1. bare wurtzite ZnO(10-10), ordered monolayer of the thiol C10H5F17S (R-SH → RS* + H*, R = 1H,1H,2H,2H-perfluorodecyl, H* on a surface anion): r²SCAN+rVV10 on rev-vdW-DF2 geometries (remark: not checked against measurements; a small difference, which magnifies errors) differential reaction energy per molecule from 1.99 to 2.39 molecules/nm² (negative = favorable) -3.1 eV, differential reaction energy per molecule from 2.39 to 2.98 molecules/nm² (negative = favorable) -2.8 eV
2. α-quartz SiO2 [P3221], interstitial Si, charge +1, spin 1/2, about C1 symmetry, nucleus: Si with 3 O at 1.59 to 1.62 Å and 1 Si at 2.30 Å, 2.3 Å from the atom with the most spin: hybrid DFT (HSE06) (remark: the state is in doubt; the isotropic part lacks core polarization) isotropic ²⁹Si hyperfine parameter A_iso -271 MHz, A_dip(²⁹Si) (A∥ = A_iso + 2A_dip) -16.7 MHz
3. Cu(111) / Al(111) heterojunction, both fcc, written bottom/top, 9:7 surface unit cells matched, mismatch strain up to 0.7%, each crystal twisted by 19° from the previous one (close-packed rows): DFT (r2SCAN) (remark: this method missed its lab check; an idealized interface) W_adh, Al on Cu 2.55 J/m²
4. non-crystalline In–Ga–Zn oxide with [In]:[Ga]:[Zn] = 5:1:3, O atom (bonded to 2 In, 1 Ga and 1 Zn; 3.59 Å from the defect) at an O vacancy holding one H (charge +1; as H on metal; the missing O was bonded to 2 In, 1 Ga and 1 Zn; nearest metals In at 2.0 Å, In at 2.2 Å, Zn at 2.5 Å, Ga at 2.8 Å and Zn at 3.6 Å): LAK on r²SCAN geometries (remark: such values missed their lab check; a learned potential made the glass; the structure isn't a minimum in HSE06) ¹⁷O quadrupolar coupling constant C_Q 2.28 MHz
5. bare Mo(110), ordered monolayer of the amine C8H19N (R-NH2 → RNH2*, R = octyl): r²SCAN+rVV10 on rev-vdW-DF2 geometries (remark: this kind of calculation missed its lab check) energetically most favorable coverage on a per-molecule basis (out of 3.58, 4.09 and 4.77) 3.58 molecules/nm²
6. non-crystalline In–Ga–Zn oxide with [In]:[Ga]:[Zn] = 1:3:6, O atom (bonded to 4 Zn; 3.01 Å from the defect) at an O vacancy holding one H (charge -1; as H on metal; the missing O was bonded to 1 In, 1 Ga and 2 Zn; nearest metals Ga at 1.9 Å, Zn at 2.0 Å, Zn at 2.3 Å, In at 2.9 Å and Zn at 3.5 Å): DFT (r2SCAN) (remark: such values missed their lab check; a learned potential made the glass; it may ionize in a larger cell; metals trap two of the electrons, and in HSE06 such forms are almost never as stable as charge +1) ¹⁷O quadrupolar coupling constant C_Q 1.08 MHz, quadrupolar asymmetry 0.81
7. S migration in bulk Cu: DFT (PBEsol) (remark: the same calculation in r2SCAN missed its lab check) Qd, including any defect formation 1.61 eV
8. clean Si(001) 2×1, reaction GeH3Cl(g) → GeH3* + Cl* (dissociative adsorption; the two halves go to facing atoms of two dimer rows) at whichever two nearby dimer atoms give the lowest path (bare Si and bare Si), surface supercell of 2.36 nm²: HSE06-D3(BJ)//r²SCAN+rVV10 (remark: r2SCAN+rVV10 missed its lab check on barriers; a state with two lone dangling bonds may have a lower, spin-polarized form; the saddle may be that of another motion) barrier height referenced to the adsorbed state 0.03 eV, apparent barrier referenced to separated reactants -0.75 eV, activation energy of the reverse reaction 1.75 eV, energetic span of the reaction path (largest rise from any state to a later one) 0.03 eV
9. La-doped antipolar orthorhombic Pbca Hf0.5Zr0.5O2 with 6.25% La on the cation sites and 1.56% charge-compensating O vacancies on the O sites, film constrained in plane to the (001) net of the polar phase, biaxially strained by +1%, own lowest-energy orientation, alloy modeled by one Hf15Zr15La2O63 SQS: r²SCAN+rVV10 volume per cation site 34.17 Å3, in-plane film stress, averaged over the two in-plane directions (tensile > 0) 2.7 GPa
10. O-deficient site (V_O) with added H close to the a-Al2O3/a-InGa3Zn2O8 interface, 5.2 Å from interface 1 on the amorphous Al2O3 side: HISS (remark: one site in one model; a lower structure may be missing; not checked against measurements) energy required to remove the H atom to a free atom, with the Fermi level at the CBM of amorphous InGa3Zn2O8 3.55 eV
11. a-InGaZnO4, O atom (bonded to 2 In, 1 Ga and 1 Zn; 2.49 Å from the defect) at interstitial H (charge +1; as a hydroxyl; nearest metals Ga at 2.5 Å, In at 2.6 Å, In at 2.8 Å, Zn at 2.8 Å and Ga at 2.8 Å): HSE06 on r²SCAN geometries (remark: such values missed their lab check; a learned potential made the glass; the sign means little, as η is near 1) ¹⁷O quadrupolar coupling constant C_Q 3.12 MHz
12. Li2AgSn2 [I4_1/amd, tetragonal], DFT-r2SCAN optimised crystal structure: r²SCAN+SOC + Boltzmann transport with a constant mean free path (remark: the same calculation in r2SCAN missed its lab check) 295 K Hall concentration (unsigned, from the mean Hall coefficient) 0.949 ×10²² cm⁻³, Hall mobility at 295 K divided by the mean free path in nm 2.85 cm²/(V s)